First-principles data

According to r2SCAN+rVV10 on rev-vdW-DF2 geometries, an ordered monolayer of the thiol C11H22S (R-SH → RS* + H*, R = undec-10-enyl, H* on a surface anion) on clean alpha-Al$_{2}$O$_{3}$ (0001) (molecules packed at 5.11 per nm², 1 to a cell) (remark: not checked against measurements) has a reaction energy per molecule (from the uncoated surface and the gas, negative if favourable) of -2.28 eV.

According to r2SCAN, an O atom (bonded to 1 In, 1 Ga and 1 Zn; 2.95 Å from the defect) at interstitial H (charge +1; as a hydroxyl; nearest metals Ga at 2.7 Å, In at 2.8 Å, In at 2.8 Å, In at 2.8 Å and Zn at 2.9 Å) in non-crystalline In–Ga–Zn oxide with [In]:[Ga]:[Zn] = 3:1:2 (remark: such values missed their lab check; a learned potential made the glass; includes a lasting rearrangement of the glass) has a quadrupole coupling C_Q of ¹⁷O of 5.11 MHz and a field-gradient asymmetry η of 0.51.

According to r2SCAN+rVV10, the reaction HfCp(OMe)3 → C8H13HfO3* + H* (by C-H scission, with the H going to the surface's N; HfCp(OMe)3 = (cyclopentadienyl)trimethoxohafnium) on bare TiN(100) slab (in-plane cell area 1.16 nm²) (remark: crowded by its periodic images) has a Bader charge of the reacting Ti atom at the transition state of 1.79 e, a Bader charge of the reacting N atom at the transition state of -1.75 e, a Bader charge of the reacting C atom at the transition state of -0.56 e and a Bader charge of the reacting H atom at the transition state of 0.36 e.

According to LDA, the rutile phase of TiO$_{2}$ ((110) film strained 25% of the way to the lattice of RuO2, space group Cmmm, the ideal rutile cell's axes a ≤ b, single domain at 0 K and fixed strain) (remark: the same calculation in r2SCAN+rVV10 missed its lab check; functionals disagree on whether it's polar; undoped rutile TiO2 comes out much too soft) has a permittivity between fields of ±1 MV/cm (normal to the film) of 197, a polarization induced by 1 MV/cm (normal to the film) of 17.35 μC/cm² and an energy density stored at 1 MV/cm (normal to the film) of 7.38 J/cm³.

At the transition-state theory on rev-vdW-DF2//r2SCAN+rVV10 level, the reaction C7H5O* + H2 → benzaldehyde + H* at a full inhibitor layer of benzaldehyde (bound by benzaldehyde → C7H5O* + ½ H2; 2.0 per nm²) on clean molybdenum (110) surface (1.54 nm² slab cell, gas phase at 10 Pa) (remark: r2SCAN+rVV10 missed its lab check on layers' densities and losses; a barrierless path may exist; the saddle covers only part of the step; the saddle may be that of another motion; the top comes before the co-reactant splits) shows a log10 of the net rate per site in s⁻¹, ignoring competing reactions (150 °C) of -25.3, a log10 of the net rate per site in s⁻¹, ignoring competing reactions (250 °C) of -17.9, a log10 of the net rate per site in s⁻¹, ignoring competing reactions (350 °C) of -13.6 and a log10 of the net rate per site in s⁻¹, ignoring competing reactions (450 °C) of -10.5.

At the r2SCAN + defect scattering theory level, Si$_{Zr}$ in Al$_{3}$Zr (space group I4/mmm) (ZrAl3 prototype, tI16) (remark: not checked against measurements) shows a residual resistivity in the dilute limit (averaged over directions) of 24.2 μΩ cm per at.%, a residual resistivity in the dilute limit (along a) of 17.9 μΩ cm per at.% and a residual resistivity in the dilute limit (along c) of 36.8 μΩ cm per at.%.

At the RPBE ΔSCF on r2SCAN+rVV10 geometries level, an N atom (bonded to H, and to 3 Cu of the surface) of intact adsorbed NH on adsorbate-free Cu(111) (adsorption density 1.14 nm⁻²) shows a core-level N 1s binding energy (from the Fermi level, calibrated to one measured line) of 396.46 eV.

At the HSE06 on r2SCAN geometries level, an H atom (neighbours Zn at 1.71 Å (which has 3 O), In at 1.98 Å (5 O); nearest O at 2.46 and 2.57 Å) at interstitial H (charge 0; as H on metal; nearest metals Zn at 1.7 Å, In at 2.0 Å, Zn at 2.7 Å, In at 2.8 Å and Zn at 3.2 Å) in amorphous In-Ga-Zn oxide (In:Ga:Zn = 1:1:4) (remark: a learned potential made the glass; the structure isn't a minimum in HSE06; this form is never the stable one in HSE06) shows a net s spin on the atom (in its PAW sphere) of 0.163 electrons.

At the LAK on r2SCAN geometries level, 4H-SiC:Bi (P63mc, [Bi] = 3.0×10²¹ cm⁻³, 6.25% of Si sites) (charge-neutral periodic doping, quasicubic site bonded to 4 carbon atoms, cell fixed to the undoped r2SCAN lattice, dopant site symmetry 3m, no spin-orbit interaction) (remark: not checked against measurements; another form is close in energy, and other methods may prefer it; its carriers are neither clearly free nor bound) shows a mean energy of the Bi s level in the conduction band (above the valence band edge) of 3.25 eV, a bottom of the Bi s level in the conduction band (above the valence band edge) of 2.01 eV, a top of the Bi s level in the conduction band (above the valence band edge) of 3.71 eV, a filling of the Bi s level in the conduction band of 37 % and a share on Bi of the Bi s level in the conduction band of 34 %.

At the PBEsol (partly with r2SCAN force constants) + T-matrix level, Ca$_{Si}$ in β-CSi (q = +1, 3 unpaired spins) (remark: not checked against measurements; the defect's scattering is probably a little low; a weak resonance can come from the cell's size; leaves out scattering by the defect's spin or reorientation; from a small supercell, whose images affect the defect strongly) shows a resonant phonon-scattering frequency of 3.6 THz.

At the rev-vdW-DF2 level, the reaction Rh(acac)2* → Rh(acac)* + acac* on Al/Rh-terminated RhAl(110) (acac: acetylacetonate) (remark: this method missed its lab check; the barrier may be far too high, as the path may not begin at the reactant's lowest pose) shows an activation barrier from the adsorbed reactant of 1.03 eV.

According to r2SCAN, bcc W(100) with one adsorbed W atom per cell (simulation cell covering 161 Å² of surface) (remark: the bare face reconstructs in this cell) has a mean W-W bond length between added atoms and the substrate of 2.66 Å.